DFT results

* PdAuSn8 in C222, -0.8% biaxial strain in the (010) plane: PET-MAD-S 1.6 (machine-learned potential) E(ε) − E(0) 0.835 meV/atom, average in-plane normal stress (+ tensile, − compressive) -0.665 GPa
* zinc germanium dinitride in R3m, No. 160: hybrid DFT (HSE06) computed E<sub>g</sub>^dir 0.327 eV; vs expt.: ZnGeN2 (Pna21): band gap 3.4 eV (photoluminescence)
* D03-ordered triiron aluminide, cell parameters taken from Fe<sub>3</sub>Ga: DFT (r2SCAN) (remark: without LO-TO splitting) top zone-centre optical mode 353 cm-1
* NaCaP in P-62m, No. 189: DFT (r2SCAN) computed E<sub>g</sub> 1.75 eV
* SrPbZr<sub>2</sub>O<sub>6</sub> in Pmm2, No. 25: hybrid DFT (HSE06) computed E<sub>g</sub>^dir 4.829 eV
* CoPtGeSi in Pm, No. 6: PET-OMat-S (machine-learned potential) incompressibility 164 GPa
* GeBiSb<sub>3</sub>Se<sub>7</sub> in P3m1, No. 156: optB86b-vdW (remark: doubtful: the gap is so narrow that the bands may be crossed or inverted) computed E<sub>g</sub>^dir 0.059 eV
* ordered In<sub>0.5</sub>Al<sub>0.5</sub>P<sub>0.5</sub>Sb<sub>0.5</sub> in P3m1, No. 156: MACE-MPA-0 (machine-learned potential) elastic stiffness c44 22.33 GPa
* Ga2Al2P3As in Pm, +2.4% biaxial strain in the (100) plane: rSCAN directional harmonic mean hole mass ⟨1/m<sub>h</sub>*⟩⁻¹ 0.269 m0, E(ε) − E(0) 14.22 meV/atom, average in-plane normal stress (+ tensile, − compressive) 4.393 GPa
* magnesium monoxide, +2.4% (001) biaxial strain: DFT-PBEsol frequency of the lowest Γ-point optical mode (negative values denote imaginary frequencies) 313.8 cm-1, mean clamped-ion dielectric constant 3.285, static refractive index n(0) averaged over directions 1.813, birefringence (n<sub>e</sub> − n<sub>o</sub>) -0.025; vs expt.: unstrained MgO (Fm-3m): electronic permittivity 2.95 (square of refractive index); unstrained MgO (periclase, Fm-3m): refractive index 1.73 (single crystal, visible)
* Sr<sub>2</sub>Ir<sub>2</sub>O<sub>5</sub> in P4/mmm, No. 123: DFT-PBEsol cell parameter a 5.567 angstrom, unit cell dimension c 3.905 angstrom, ρ<sub>calc</sub> 8.777 g/cm³, mean NN distance 2.138 angstrom
* Mo<sub>3</sub>Se<sub>5</sub>S, two-dimensional (2D) nanosheet, strained +0.75% along both in-plane axes: PW91 (remark: doubtful) ionization potential (IP) 5.61 eV